Calculated properties

1. Ba2SnSe2S2 [P2_1/m, #11]: r2SCAN and r2SCAN+rVV10 highest polar longitudinal frequency 377 cm-1